{"formula": "wurtzite BN", "xc": "DFT-PBE", "Debye temperature (elastic) [K]": 1897, "measured": "Debye temperature = 1400 K (wurtzite, 300 K)"}
{"formula": "double perovskite NbScBa2O6", "xc": "DFT-PBEsol", "Debye temperature (elastic) [K]": 553.9}
{"formula": "L12 FeNi3", "xc": "DFT-PBEsol", "Debye temperature (elastic) [K]": 528.4, "measured": "FeNi3 (phase not stated): Debye temperature = 400 K (calorimetric, approximate value, specific heat)"}
{"formula": "NbP", "sg": "P-6m2", "xc": "DFT-PBEsol", "Debye temperature (elastic) [K]": 565.5}
{"formula": "tetragonal Pt6CoFe", "sg": "P4mm", "xc": "SevenNet-l3i5 (machine-learned potential)", "Debye temperature (elastic) [K]": 300.0}
{"formula": "monoclinic GaAlPN", "sg": "Pm", "xc": "MACE-MPA-0 (machine-learned potential)", "Debye temperature (elastic) [K]": 495.1}
{"formula": "cubic CuCl", "sg": "Fm-3m", "xc": "CHGNet 0.3.0 (machine-learned potential)", "Debye temperature (elastic) [K]": 201.4, "measured": "CuCl (sphalerite, F-43m): Debye temperature = 240 K (300 K)"}
{"formula": "InGa3Al2P6", "sg": "Cm", "xc": "GFN1-xTB (tight binding)", "Debye temperature (elastic) [K]": 380.0}
{"formula": "trigonal ordered In0.5Al0.5Sb", "sg": "P3m1", "xc": "DFT-PBEsol", "Debye temperature (elastic) [K]": 231.6}
{"formula": "tetragonal Sn2Pd2TiZr", "sg": "P-4m2", "xc": "DFT-PBE", "Debye temperature (elastic) [K]": 310.1}
{"formula": "open-framework Si (Si24)", "xc": "RPBE", "remark": "doubtful", "Debye temperature (elastic) [K]": 558.9, "measured": "Si (diamond, Fd-3m): Debye temperature = 650 K"}
{"formula": "wurtzite MgTe", "xc": "DFT-PBE", "Debye temperature (elastic) [K]": 186.4}
{"formula": "rhombohedral CdPbSe2", "sg": "R-3m", "xc": "DFT-PBE", "Debye temperature (elastic) [K]": 189.1}
{"formula": "rhombohedral AlYN2", "sg": "R-3m", "xc": "rev-vdW-DF2", "Debye temperature (elastic) [K]": 606.3}
{"formula": "In2GaAsSb2", "sg": "Imm2", "xc": "DFT-PBEsol", "Debye temperature (elastic) [K]": 221.4}
{"formula": "hexagonal HfN", "sg": "P63mc", "xc": "PET-OMAD-S (machine-learned potential)", "Debye temperature (elastic) [K]": 347.4, "measured": "HfN (B1, Fm-3m): Debye temperature = 421 K (calorimetric, computed per mole of metal atoms, not per mole of all atoms, low-temperature specific heat)"}